First-principles data

[DFT (r2SCAN)] MgLa2TaO6 (R-3), -1% biaxial strain in the (11-20) plane: volume = 12.5 Å³ per atom
[rev-vdW-DF2] Pt3PdS8 (R-3m): volume = 19.8 Å³ per atom
[PET-OMat-S (machine-learned potential)] Y4InS3 (I4/mmm): volume = 23.5 Å³ per atom
[rev-vdW-DF2] TaW3SSe7 (P3m1), -1% uniaxial strain parallel to [11-20]: volume = 20.5 Å³ per atom
[Stillinger-Weber (force field)] Cd2Hg2ZnSe3S2 (Cm), +1% equibiaxial strain in (100): volume = 25.9 Å³ per atom
[SevenNet-0 (machine-learned potential)] La2SbSe (Imma): volume = 32.0 Å³ per atom
[OFR2] Cs2SO3 (P-3m1): volume = 22.8 Å³ per atom
[MEAM (force field)] Mn3Fe4Co (P2/m), external pressure of 10 GPa: volume = 11.2 Å³ per atom
[DFT (LDA)] ScBiO4 (Cmmm), +0.5% equibiaxial strain in (010): volume = 12.6 Å³ per atom
[DFT-PBEsol] Ca2TaZrO6 (R3): volume = 12.7 Å³ per atom
[MS1] PbHg3Te4 (Amm2): volume = 37.7 Å³ per atom
[DFT-PBEsol] In3Al3As4P2 (Cm), external pressure of 0.5 GPa: volume = 24.3 Å³ per atom
[DFT-PBEsol] MoCo3Si4 (R3), +1.5% equibiaxial strain in (10-10): volume = 11.9 Å³ per atom
[DFT (r2SCAN)] Ir4Al5 (P-1): volume = 14.4 Å³ per atom
[DFT-PBEsol] Ti2MoPt (P4/mmm): volume = 15.2 Å³ per atom
[DFT (r2SCAN)] La6CoSn2 (P-62m), -1.5% equibiaxial strain in (0001): volume = 30.4 Å³ per atom